Computed values

We ran r²SCAN on the D019 GaFe3 (0001) surface in P63/mmc, hexagonal (terminated by GaFe3 over GaFe3) and found that its outer atoms move out from slab middle (Fe) is -0.06 Å and its outer atoms move out from slab middle (Ga) is 0.24 Å.

When the LiRbO (102) surface in Pnma, orthorhombic (terminated by Li over Rb) is calculated with r²SCAN, the outer atoms move out from slab middle (Li) is -0.07 Å.

When the VTiLa2N5 (100) surface in Cmc21, orthorhombic (terminated by VTiLa2N5 over VTiLa2N5) is calculated with r²SCAN, the outer atoms move out from slab middle (La) is -0.05 Å, the outer atoms move out from slab middle (Ti) is -0.59 Å and the outer atoms move out from slab middle (V) is -0.05 Å.

We ran r2SCAN+rVV10 on the AlOCl (001) surface in Pmmn, orthorhombic (terminated by Cl over Al) and found that its outer atoms move out from slab middle (Cl) is 0.00 Å.